[r2SCAN] La2Mo3O12 (lanthanum(III) molybdate) in P-421m, No. 113: convex hull distance ΔE_hull = 16 meV/atom, crystal binding energy relative to isolated atoms = 6.18 eV atom⁻¹, mass density = 3.90 g/cm^3; vs observed: La2Mo3O12 (C2/c): density 4.77 g/cm³ (given as specific gravity)